{"compound": "a free-standing (001) film of 6 cation layers cut from polar orthorhombic (Pca21) ZrO2", "system": "polar axis c, at -1.5% biaxial strain, bare, faces named by its polarization as cut", "method": "r2SCAN+rVV10", "remark": "not checked against measurements; the film left that phase as it relaxed, and what it became depends on the search", "effective coordination number CN_eff for cation plane 1, starting from the surface with positive polarization charge": 4.6, "effective coordination number CN_eff for cation plane 2, starting from the surface with positive polarization charge": 5.7, "effective coordination number CN_eff for cation plane 3, starting from the surface with positive polarization charge": 6.1, "effective coordination number CN_eff for cation plane 4, starting from the surface with positive polarization charge": 6.1, "effective coordination number CN_eff for cation plane 5, starting from the surface with positive polarization charge": 5.7, "effective coordination number CN_eff for cation plane 6, starting from the surface with positive polarization charge": 4.6}
{"compound": "reaction 1/2 [IrCl3]2(g) + 1/2 SiH3N(CH3)2(g) → Ir(s) + 1/2 SiHCl3(g) + 1/2 CH3NCH2(g) + 3/2 HCl(g)", "method": "optB88-vdW//rev-vdW-DF2", "remark": "this method missed its lab check, putting depositions too far uphill", "reaction energy (electronic) [eV]": -2.20, "reaction free energy at 200 °C with each gas at 1 bar [eV]": -3.24, "reaction free energy at 300 °C with each gas at 1 bar [eV]": -3.43, "reaction free energy at 400 °C with each gas at 1 bar [eV]": -3.63}
{"compound": "one O atom replacing one Si atom 2.5 Å under the Si-terminated (112) face of WSi2 in its tetragonal form", "method": "rev-vdW-DF2", "remark": "this method missed its lab check on pure metals; metastable, as a structure with a displaced host atom lies over 1 eV lower", "energy to replace one silicon atom with oxygen, using gaseous H2O minus H2 as the source and solid silicon as the sink [eV]": 2.95, "energy change on moving the impurity to this site from an equivalent site 4.4 Å below the surface [eV]": -0.35}
{"compound": "gaseous GaH(OH2)⁺", "system": "doublet, cation of: aquahydridogallium", "method": "ωB97X-D3(BJ)", "r(Ga-H) (center to ligand) [Å]": 1.587, "Ga–O distance [Å]": 2.056, "H–Ga–O valence angle [°]": 102}
{"compound": "ZnInGaO4 (indium gallium zinc oxide)", "space_group": "R3m, rhombohedral", "system": "iron substitutional on zinc (FeZn), ordered structure, charge state +1, 5 unpaired electrons, phonon-carrier scattering neglected, defect concentration 1×10²⁰ cm⁻³, directionally averaged", "method": "r2SCAN + T-matrix and Boltzmann transport", "remark": "this method missed its lab check on dopants that give free carriers; leaves out scattering by the defect's spin or reorientation; the real, disordered material conducts heat much less well", "LTC at 300 K with the defect modelled solely by its mass difference ΔM [W m⁻¹ K⁻¹]": 24.7}
{"compound": "Cu_6 cluster on the clean α-Al2O3(0001) surface", "system": "lowest-lying isomer found, unreacted with the support", "method": "DFT-PBEsol", "remark": "the same calculation in r2SCAN+rVV10 missed its lab check; the flat form isn't level", "island binding energy per atom with respect to well-separated adatoms (> 0 if bound) [eV]": 1.68, "dissociation energy for loss of one atom as an isolated adatom [eV]": 2.66, "per-atom energy with the bulk metal as zero [eV]": 1.19, "cohesive energy per atom of the adsorbed cluster, including its bonding to the surface, vs. free atoms (positive = bound) [eV]": 2.88, "fragmentation energy, N → 4 + 2 atoms, both fragments adsorbed [eV]": 2.21, "fragmentation energy, N → 3 + 3 atoms, both fragments adsorbed [eV]": 3.00}
{"compound": "pristine m-HfO2(001)", "system": "ordered monolayer of the amine C10H6F17N (R-NH2 → RNH2*, R = 1H,1H,2H,2H-perfluorodecyl), areal density 2.53 nm⁻², 2-molecule supercell", "method": "optB88-vdW on rev-vdW-DF2 geometries", "remark": "not checked against measurements; includes a rearrangement of the surface", "energy change per molecule on reaction of the gas with the uncoated surface (negative if energy is released) [eV]": -2.85}
{"compound": "isolated neutral Ni–Tl atom pair", "system": "pair potential normalized to the Coulomb repulsion of the bare nuclei, lowest electronic state obtained", "method": "scalar-relativistic r2SCAN", "remark": "not checked against measurements", "Coulomb screening factor for atoms 0.35 Å apart": 0.0857, "Coulomb screening factor for atoms 0.4 Å apart": 0.0668, "Coulomb screening factor for atoms 0.45 Å apart": 0.0531, "Coulomb screening factor for atoms 0.5 Å apart": 0.0426, "Coulomb screening factor for atoms 0.6 Å apart": 0.0270, "Coulomb screening factor for atoms 0.7 Å apart": 0.0175}